1. a-InGaZnO$_{4}$, O atom (bonded to 1 Ga and 2 Zn; 3.18 Å from the defect) at an O vacancy holding one H (charge +1; as H on metal; the missing O was bonded to 3 In and 1 Zn; nearest metals Zn at 1.8 Å, In at 2.2 Å, In at 2.3 Å, In at 2.5 Å and Zn at 3.0 Å): LAK on r2SCAN geometries (remark: such values missed their lab check; a learned potential made the glass) C_Q(¹⁷O) 3.04 MHz
2. alpha-quartz SiO$_{2}$ in No. 154, Sc incorporated on the Si sublattice ($\mathrm{Sc_{Si}}$), charge 0, spin 1/2, about C1 symmetry, nucleus: Sc with 4 O at 1.89 to 2.11 Å, part of the defect, 2.11 Å from the atom with the most spin: hybrid DFT (HSE06) (remark: not checked against measurements; HSE06, which gave the structure, may spread the hole too far) C$_{Q}$(⁴⁵Sc) -45.1 MHz, asymmetry parameter η 0.15
3. unsupported (100) nanosheet comprising 2 cationic layers of antipolar Pbca-HfO$_{2}$, indexed on a 10.0 × 5.2 × 5.0 Å cell, bare: HSE06 on r2SCAN+rVV10 geometries (remark: this method missed its lab check; the k-mesh can miss a band edge) ionization energy from the bulk VBM averaged over both surfaces 8.31 eV
4. pristine Ru(0001), intact adsorbed EtI, coverage 0.99 per nm²: r2SCAN on r2SCAN+rVV10 geometries (remark: at best metastable, as a reacted form is lower) Φ_(surface+adsorbate) 3.99 eV